DFT results

When Ni2SiP in Pbca is calculated with r²SCAN, the mean Bader basin volume (Ni) is 11.1 Å³, the mean Bader basin volume (Si) is 11.7 Å³ and the mean Bader basin volume (P) is 15.2 Å³.
When alpha-WP2 is calculated with r²SCAN, the wavelength (dip in reflectance) is 710 nm and the reflectance (dip in reflectance) is 40 %.
When Ca5LaIn6 in Cmmm is calculated with r²SCAN, the mean Bader basin volume (Ca) is 15.6 Å³, the mean Bader basin volume (La) is 26.5 Å³ and the mean Bader basin volume (In) is 40.1 Å³.
When Ca3Pt4Cd8 in Fm-3m is calculated with r²SCAN, the reflectance (450 nm) is 44 %, the reflectance (550 nm) is 63 %, the reflectance (633 nm) is 66 % and the reflectance (650 nm) is 66 %.
When Tl2MgPu3O12 in C2/m is calculated with r²SCAN, the electron mass (along b) is 3.1 m_e and the electron mass (at 5° from the normal to the ab plane) is 30 m_e.
When tetragonal CaNi2Zn2 in I4/mmm, #139 is calculated with r²SCAN, the mean Bader charge (Ca) is 1.40 e, the mean Bader charge (Ni) is -0.54 e and the mean Bader charge (Zn) is -0.15 e.
When Sm5Ir3 in P4/ncc is calculated with r²SCAN, the states at the Fermi level per eV per atom of its element (Sm 5d) is 0.75 and the states at the Fermi level per eV per atom of its element (Ir 5d) is 0.22.
We ran r²SCAN on TiTaFe2 in P4/mmm and found that its interband ε2 (3 eV) is 22 and its interband ε2 (5 eV) is 14.
When monoclinic Na2Mg3SnAs4 in Cm, #8 is calculated with r2SCAN+rVV10, the mean Bader charge (Na) is 0.85 e, the mean Bader charge (Mg) is 1.59 e, the mean Bader charge (Sn) is 0.70 e and the mean Bader charge (As) is -1.79 e.
We ran r2SCAN+U on rhombohedral Sr3NiPtO6 in R-3c, #167 and found that its quadrupole coupling size (Ni) is 20.2 MHz, its highest NQR line (Ni) is 10.1 MHz, its field gradient Vzz (O) is 10.1 ×10²¹ V/m², its field gradient's asymmetry (O) is 0.54, its quadrupole coupling size (O) is 6.26 MHz and its highest NQR line (O) is 1.79 MHz.
We ran r²SCAN on CePaN2 in R-3m and found that its states at the Fermi level is 0.57 per eV per atom.
We ran r²SCAN on monoclinic CuF2 in C2/m, #12 and found that its electron density of states mass is 8.9 m_e, its effective density of conduction states at 300 K is 6.7e+20 per cm³, its distance to the next conduction band of its spin is 0.00 eV, its hole mass is 5.2 m_e, its hole density of states mass is 5.8 m_e and its effective density of valence states at 300 K is 3.5e+20 per cm³.